## tellurantimony (Sb2Te3), rhodium dopant on an antimony site
HSE06 results
distance from the Rh atom to its nearest neighbour, Te (charge 0): 2.67 Å
displacement of the Rh atom from the lattice site (charge 0): 0.33 Å